Computed values

Q: What does DFT-PBEsol give for Cu3 Ge1(0001) surface in P6₃/mmc (12.5 Å thick film)?
A: The density of states within about 0.2 eV of the Fermi level is 0.299 states/eV per atom.

Task: estimate the DFT-PBEsol result for Al2In2NPAs2 in Pmm2.
Answer: density of states within about 0.4 eV of the Fermi level 0.075 states/eV per atom and energy of mixing from In4NPAs2 and Al4NPAs2 in the Pmm2 structure 37.19 meV/atom

Task: estimate the DFT-HSE06 result for P substituting for O (next to 1 Mo, 1 Ti and 1 V) in V2TiMoO8 in Immm (1 in 24).
Answer: density of states within about 0.4 eV of the Fermi level 0.015 states/eV per atom, net spin moment of the cell 11 μB and largest spin moment on one atom 1.664 μB

Task: estimate the BEEF-vdW result for Pb substituting for Al in NiAl2O4 in I41/amd (1 in 8).
Answer: density of states within about 0.4 eV of the Fermi level 0.288 states/eV per atom, spin polarisation near the Fermi level -88.76 %, net spin moment of the cell 7.034 μB and largest spin moment on one atom 1.508 μB